First-principles data

At the B3LYP-D4/C-PCM level, the third transition state in the aqueous cleavage of the Si-O bond of SiF2-O in the ring SiF2O(SiH2O)3 (a cluster model of SiO2) by F⁻ (3 further explicit waters, etchant at 1 mol/L, associative path; at this point: 3 H transfers) shows a silicon–oxygen separation along the bond to the leaving group of 1.835 Å and a magnitude of the unstable-mode frequency of 500 1/cm.
At the r2SCAN+rVV10//PBE0-D3(BJ) level, the gas-phase reaction Zn(N(CH3)2)(C2H5) → ZnH(N(CH3)2) + C2H4 (remark: not checked against measurements) shows an enthalpy of reaction at 298 K of 109.0 kJ/mol.
According to scalar-relativistic r2SCAN, an isolated neutral Xe–Xe atom pair (lowest electronic state found, spin-unrestricted) has a spin-squared expectation value ⟨S²⟩ at 2.4 Å of 0.00, a spin-squared expectation value ⟨S²⟩ at 2.6 Å of 0.00, a spin-squared expectation value ⟨S²⟩ at 2.8 Å of 0.00, a spin-squared expectation value ⟨S²⟩ at 3 Å of 0.00, a spin-squared expectation value ⟨S²⟩ at 3.25 Å of 0.00 and a spin-squared expectation value ⟨S²⟩ at 3.5 Å of 0.00.
At the RPBE//r2SCAN+rVV10 level, the ligand transfer F* + BBr3 → Br* + BFBr2, which hands Br to a top Zn atom (originally bonded to 4 F and 1 O) on fluorine-passivated wurtzite ZnO(101̄0) with 11.9 fluorine atoms per nm² (1.34 nm² cell) (remark: not checked against measurements; the surface is metastable, as it has a lower form) shows an energy of adsorption before the reaction step (negative if bound) of 0.03 eV, a ΔEr from isolated reactants to desorbed products of -1.17 eV, an E(adsorbed products) − E(separated reactants) of -0.97 eV and a desorption energy (E_des) of the gas-phase product of -0.21 eV.